Simulation summary

We ran DFT-PBEsol on iron substituting for nickel (4-fold site) in Ga4 Ni3 Rh1 Y2 (C222) (site fraction 1/9) and found that its electronic DOS in a window of about ±0.4 eV centered on the Fermi energy is 0.652 states/eV per atom, its near-E_F spin polarization is -7.78 %, its net magnetic moment of the simulation cell (spin only) is 2.107 μ_B and its maximum atom-resolved spin moment is 2.216 μ_B.
When a neutral calcium-on-silver antisite defect in Ag1 Ca1 Zn4 (F-43m) (24 atoms per supercell) is calculated with HSE12s+SOC, the electronic DOS in a window of about ±0.4 eV centered on the Fermi energy is 0.307 states/eV per atom.
When a neutral copper-on-magnesium antisite defect in Ag1 Cu1 Mg3 Y3 Zn1 (P-6) (27 atoms per supercell) is calculated with DFT-PBEsol, the electronic DOS in a window of about ±0.4 eV centered on the Fermi energy is 0.837 states/eV per atom.
When phosphorus substituting for tellurium (site 1 of 2) in As1 Sc4 Te3 (I4/mmm) (site fraction 1/12) is calculated with r2SCAN+SOC, the electronic DOS in a window of about ±0.4 eV centered on the Fermi energy is 0.565 states/eV per atom.
We ran DFT (LDA) on AlB2-type ScB2 and found that its electronic DOS in a window of about ±0.4 eV centered on the Fermi energy is 0.296 states/eV per atom.
When FeAlGe (I4mm) is calculated with DFT-r2SCAN, the electronic DOS in a window of about ±0.4 eV centered on the Fermi energy is 0.179 states/eV per atom, the near-E_F spin polarization is 87.53 % and the maximum atom-resolved spin moment is 1.310 μ_B.
When Ag2 Ca3 Zn1 (P4/mmm) is calculated with DFT (LDA), the electronic DOS in a window of about ±0.4 eV centered on the Fermi energy is 0.693 states/eV per atom.
When a neutral Ni vacancy (site 1 of 3) in Pt6PdNi8 (C2/m) (30-atom cell) is calculated with HISS (remark: doubtful: the cells may be in different spin or electronic states, so their differences needn't come from the stated change), the electronic DOS in a window of about ±0.4 eV centered on the Fermi energy is 0.329 states/eV per atom, the near-E_F spin polarization is -26.02 %, the net magnetic moment of the simulation cell (spin only) is 20.89 μ_B and the maximum atom-resolved spin moment is 1.441 μ_B.
We ran HSEsol on a neutral vanadium-site vacancy (16-fold site) in Ti2 V11 (R-3m) (52 atoms per supercell) and found that its electronic DOS in a window of about ±0.4 eV centered on the Fermi energy is 0.879 states/eV per atom.
We ran r2SCAN+rVV10 on a neutral ruthenium-on-silicon antisite defect in Co3 Ru1 Si8 (Fmmm) (24 atoms per supercell) and found that its electronic DOS in a window of about ±0.4 eV centered on the Fermi energy is 0.400 states/eV per atom.
When La1 Ni1 O4 Sr1 (I4mm) is calculated with r2SCAN+rVV10, the electronic DOS in a window of about ±0.4 eV centered on the Fermi energy is 0.119 states/eV per atom, the near-E_F spin polarization is 93.02 % and the maximum atom-resolved spin moment is 1.012 μ_B.
When P substituting for S in YPd3S4 (Pm-3n) (1 in 16) is calculated with HISS, the electronic DOS in a window of about ±0.4 eV centered on the Fermi energy is 0.233 states/eV per atom.